DFT results

α-In2Se3-type monolayer of Ga2Se3 at the transition state of uniform polarization reversal, the polar form is taken with its fourfold metal below and sixfold above, doped by two symmetric gates, carriers at 300 K, atoms held fixed
functional: PBEsol
remark: not checked against measurements
electronic free energy relative to its polar form with 10×10¹³ holes per cm²: 12.77 meV per 5-atom cell
electronic free energy relative to its polar form with 3×10¹³ holes per cm²: 57.94 meV per 5-atom cell
electronic free energy relative to its polar form with 1×10¹³ holes per cm²: 73.99 meV per 5-atom cell
electronic free energy relative to its polar form with no carriers: 82.51 meV per 5-atom cell
electronic free energy relative to its polar form with 1×10¹³ electrons per cm²: 86.66 meV per 5-atom cell
electronic free energy relative to its polar form with 3×10¹³ electrons per cm²: 94.62 meV per 5-atom cell

gas-phase reaction Mo(CO)5(NCMe) → Mo(CO)4(NCMe) + CO, NCMe: acetonitrile
functional: a collision-limit estimate on ωB97M-V//PBE0-D3(BJ)
remark: not checked against measurements
log₁₀ of the upper-bound high-pressure-limit rate coefficient in s⁻¹ at 200 °C: 3.0
log₁₀ of the upper-bound high-pressure-limit rate coefficient in s⁻¹ at 300 °C: 5.8
log₁₀ of the upper-bound high-pressure-limit rate coefficient in s⁻¹ at 400 °C: 7.7

the gas-phase oxidative addition RhCl(CO) + CH3CH2I → Rh(C2H5)ClI(CO)
functional: ωB97X-D3(BJ)
Hirshfeld charge on Rh in the product: 0.36 e

low-density a-InGaZnO4 (ρ = 4.75 g/cm³), O atom (neighbours Ga at 1.84 Å (which has 4 O), Zn at 2.02 Å (4 O), In at 2.09 Å (6 O)), sample 3, generated by quenching, no defect introduced
functional: r²SCAN ΔSCF
remark: not checked against measurements; a learned potential made the glass
O 1s BE shift vs. mean O BE of the defect-free film: -0.20 eV

reaction of adsorbed HCl with adsorbed O to give adsorbed OH and adsorbed Cl on the (110) surface of RhAl terminated by both Al and Rh
functional: harmonic transition-state theory on r²SCAN+rVV10//rev-vdW-DF2
remark: the same calculation in rev-vdW-DF2 missed its lab check on barriers; no saddle, as the path falls straight to the products
log10 k_fwd (s⁻¹ per site, unit coverages) at 200 °C: 12.9
log10 k_fwd (s⁻¹ per site, unit coverages) at 300 °C: 12.6
log10 k_fwd (s⁻¹ per site, unit coverages) at 400 °C: 12.5
log10 of the site-normalized backward rate constant in s⁻¹ at unit coverages, 300 °C: 3.2

amorphous In-Ga-Zn oxide (In:Ga:Zn = 1:3:2), O atom (bonded to 1 Ga and 3 Zn; 3.24 Å from the defect) at an O vacancy (charge +2; the missing O was bonded to 1 Ga and 2 Zn; nearest metals Zn at 2.4 Å, Zn at 2.6 Å, Ga at 2.8 Å, Ga at 3.4 Å and Ga at 3.4 Å)
functional: r2SCAN
remark: such values missed their lab check; a learned potential made the glass
¹⁷O quadrupole coupling constant (C_Q): 2.04 MHz
EFG asymmetry parameter η: 0.80

the gas-phase oxidative addition MoCp2 + SiH4 → MoH(SiH3)Cp2
functional: ωB97X-D3(BJ)
Hirshfeld partial charge on the Mo atom of the first reactant: 0.36 e
reacting Si-H bond distance in reactant 2: 1.48 Å
Mayer bond order (MBO) of the reactive Si–H bond in the second reactant: 0.96
Hirshfeld partial charge on the Si atom of the second reactant: 0.29 e

an isolated pair of neutral Sb and Pt atoms, lowest electronic state found
functional: scalar-relativistic r²SCAN
excitation energy from the lowest to the next electron configuration found at 0.4 Å: 0.45 eV
excitation energy from the lowest to the next electron configuration found at 0.5 Å: 0.58 eV
excitation energy from the lowest to the next electron configuration found at 0.6 Å: 0.50 eV
excitation energy from the lowest to the next electron configuration found at 1.2 Å: 0.01 eV
excitation energy from the lowest to the next electron configuration found at 1.4 Å: 0.05 eV
excitation energy from the lowest to the next electron configuration found at 1.5 Å: 0.80 eV

fluorinated bixbyite In2O3(111), with 10.1 F per nm², surface In atom (bonded to 3 F and 3 O; 1.8 Å below the surface's top heavy atom)
functional: PBEsol ΔSCF on r²SCAN+rVV10 geometries
remark: its lab check passed, but had no case like this; one of several forms of this termination
binding energy offset of the indium 3d5/2 photoemission peak from the substrate's own peak: 0.03 eV

amorphous SiO2 with 4.1 OH/nm², methoxo(methyl)bis(methylcyclopentadienyl)hafnium adsorbed on a full inhibitor layer of acetic acid (bound by AcOH + OH* → C2H3O2* + H2O; 3.4 per nm²), less one molecule per cell,, at a gas pressure of 10 Pa, in a 1.45 nm² simulation cell
functional: transition-state theory on r²SCAN+rVV10
remark: not checked against measurements; one patch of a glass that a learned potential made; the slab has a lower form; with estimated vibrations
log10(equilibrium coverage) of the molecularly adsorbed species at 250 °C, as a fraction of sites and with reactions neglected: -5.4

the gas-phase dissociation InCl(NH2)⁺ → In(NH2)⁺ + Cl
functional: ωB97M-V//ωB97X-D3(BJ)
remark: not checked against measurements
D(0 K): 2.78 eV

monoclinic ZrO2 (space group P21/c), Mo on Zr's site, net spin 0 μB at charge +2 and 1 μB at charge +1
functional: HSE06
remark: such energies were too low in their lab check
classical (Franck-Condon) emission energy for radiative electron capture at charge +2: 2.20 eV
vertical photoionisation energy for electron release from charge state +1: 4.09 eV

a-Si3N4 with 4.3 NH2/nm² and 4.3 NH/nm², reaction N-H* + HfCp(NMe2)3 → N-Hf(C5H5)(NMe2)2* + HNMe2 (HfCp(NMe2)3 = (cyclopentadienyl)tris(dimethylamido)hafnium) at a full inhibitor layer of butanal (bound by butanal → C4H8O*; 0.9 per nm²), at a gas pressure of 10 Pa, in a 1.16 nm² simulation cell
functional: transition-state theory on rev-vdW-DF2//r²SCAN+rVV10
remark: not checked against measurements; its edge-sharing tetrahedra may be unusually reactive; one patch of a glass that a learned potential made; the slab has a lower form; with estimated vibrations
Arrhenius E_a of the reaction from the adsorbed state at 250 °C: 0.70 eV
lg(k/s⁻¹) for the reaction starting from the adsorbed state, 250 °C: 4.3
log10 of the backward rate constant (s⁻¹) at 250 °C: 10.2
log10 γ (γ = reaction probability per collision) at 250 °C: -6.4

amorphous TiO2 with 4.1 OH/nm², reaction [C4H9S]* + Ru(EtCp)2 → EtCp* + [C4H9S]Ru(EtCp) (Ru(EtCp)2 = bis(ethylcyclopentadienyl)ruthenium) at a full inhibitor layer of butanethiol (bound by BuSH + OH* → C4H9S* + H2O; 2.7 per nm²), less one molecule per cell,, supercell area of 1.46 nm²
functional: r²SCAN+rVV10
remark: not checked against measurements; one patch of a glass that a learned potential made
reaction energy from the separated reactants to the separated products: 1.50 eV

amorphous Al2O3 surface at a coverage of 7.2 F atoms per nm², Cl atom (bonded to 2 Al of the surface) of reacted HfCl4 (split into Cl3Hf (on F and O) and Cl (on Al)), surface coverage 0.90 nm⁻²
functional: r²SCAN on r²SCAN+rVV10 geometries
remark: one small patch, and a learned potential made the glass; the surface is metastable, as it has a lower form; other products may be lower
Bader atomic charge q(Cl) in the electronic ground state: -0.82 e
net Bader charge of the core-ionized chlorine atom, core-hole charge included: -0.02 e
screening electrons gained by the adsorbate with the core hole (Bader count, which overstates charge transfer): 0.16

Al2O3 on In-terminated InAs(001), O atom (bonded to 3 Al at 1.78 to 1.82 Å; 1.4 Å into the amorphous Al2O3 from the interface) in a stack
functional: HSE06 ΔSCF
remark: atoms' shifts narrowly missed their lab check; one small model of the interface
O 1s core-electron binding energy shift (ΔCEBE), with the a-Al2O3 interior average set to zero: 0.14 eV